| Compound | Symmetry | Functional | Remark | ΔH_f [eV/atom] |
|---|---|---|---|---|
| PdGaO2 | P63/mmc | SevenNet-0 (machine-learned potential) | - | -1.23 |
| NbRhCoGa | F-43m | PET-OMat-S (machine-learned potential) | - | -0.39 |
| Ta2MnCuPt12 | I4/mmm | DFT-PBEsol | - | -0.52 |
| HfZr3VN5 | I4mm | MACE-MPA-0 (machine-learned potential) | not the ground state | -1.58 |
| Ca3Cu4Ga4 | I-43m | DFT-HSE06 | doubtful: it includes the strain energy of another functional's geometry | -0.30 |
| Sc3HfTiN4 | C2/m | MACE-MPA-0 (machine-learned potential) | - | -1.71 |
| MoCS | Cmc21 | PET-OMat-S (machine-learned potential) | - | 0.33 |
| Zr2AuZn | P4/mmm | r²SCAN+SOC | - | -0.42 |